Formula & Case & Functional & Remark & Result \\
\hline
unmodified RuAl (110) surface & ordered monolayer of the carboxylic acid C19H38O2 (R-COOH → RCOO* + ½ H2, R = octadecyl), 3.99 molecules/nm², 1 per cell & BEEF-vdW on rev-vdW-DF2 geometries & this kind of calculation missed its lab check; r2SCAN+rVV10's magnetism here may be an artefact; such changes were mostly too negative & ΔΦ -1.33 eV \\
4H-SiC (P63mc) with V on 6.25% of the Si sites (3.0×10²¹ cm⁻³) & periodic array of neutral dopants, site beside 4 C (quasi-cubic), at the undoped r2SCAN lattice & r2SCAN & not checked against measurements & direction-averaged linear strain of the lattice at zero stress 0.387 %; c-axis lattice strain upon cell relaxation 0.336 %; basal-plane strain upon cell relaxation 0.412 %; linear lattice strain per unit dopant concentration 1.28 Å^3; theoretical bandgap shift caused solely by the dopants' lattice strain 0.005 eV \\
reaction Ti(N(CH3)2)3(Cp)* → Ti(N(CH3)2)2(Cp)* + N(CH3)2* on Si/Ti-terminated C54-TiSi2(131) (axes a < b < c) & - & RPBE//rev-vdW-DF2 & - & transition-state energy relative to the gas-phase reactant 1.15 eV \\
gaseous Rh(CH3CH(CH3)O)F5 & - & PBE0-D3(BJ)//ωB97X-D3(BJ) & spin-contaminated; a ground state's spin is unsure; a species has a lower, rearranged form & energy of the quartet relative to the doublet -2.5 kJ/mol \\
hydroxylated monoclinic HfO2(-111), with 2.3 terminal OH and 2.3 bridging OH per nm² & Zr atom (in C7H12NOZr; bonded to O, N and 5 C, and to 2 O of the surface) of the adsorbed product of the step O-Zr(C5H5)(NMe2)2* + H2O → O-Zr(C5H5)(NMe2)(OH)* + HNMe2 (earlier: ZrCp(NMe2)3 binds at O-H and loses NMe2 as HNMe2), coverage 0.76 per nm² & r2SCAN ΔSCF on r2SCAN+rVV10 geometries & not checked against measurements; the product may have lower forms; less sure for a transition metal in a compound & Zr 3d5/2 BE shift relative to Zr with 3 N and 5 C neighbors in free ZrCp(NMe2)3 molecules 0.88 eV; initial-state part of the Zr 3d5/2 shift (relative to Zr bonded to 3 N and 5 C in gaseous ZrCp(NMe2)3) 1.64 eV; final-state (screening) part of the Zr 3d5/2 shift (relative to Zr bonded to 3 N and 5 C in gaseous ZrCp(NMe2)3) -0.76 eV \\
O$_{2}$ adsorbate on Rh(211) with an existing adlayer of 1.7 C5H4Me per nm² & surface cell area 1.78 nm² & optB88-vdW//rev-vdW-DF2 & the same calculation in rev-vdW-DF2 missed its lab check on clean surfaces; the layer rearranges into a lower form than its reference; it may split as it lands & chemisorption or physisorption energy (negative if bound) -2.42 eV \\
non-crystalline In–Ga–Zn oxide with [In]:[Ga]:[Zn] = 5:1:6 & In atom (bonded to 5 O; 3.81 Å from the defect) at an O vacancy holding two H (charge +2; as one H on metal and a hydroxyl; the missing O was bonded to 2 In and 1 Ga; nearest metals Ga at 1.8 Å, In at 2.3 Å, In at 2.4 Å, Zn at 3.4 Å and Zn at 3.7 Å) & r2SCAN & not checked against measurements; a learned potential made the glass; without the cell's charged background, about 0.2 eV higher per unit of positive charge; with the core hole its sign may differ & In 1s binding energy shift in the initial-state approximation, relative to the In mean in the pristine film 0.29 eV; initial-state In 1s core-level shift (CLS) from the same atom's binding energy in the pristine structure -0.01 eV \\
bare Cu(110) & O atom (in OH; bonded to H, and to 2 Cu of the surface) of the adsorbed product of the step H2O → OH* + H* (H2O dissociates at a bond to H), coverage 0.93 per nm² & r2SCAN+rVV10 & the product may have lower forms & bonded O–H distance 0.97 Å; adsorbate–substrate bond distance d(O–Cu) 1.92 Å; perpendicular height above the outermost heavy atom of the adsorbate-free substrate 1.5 Å \\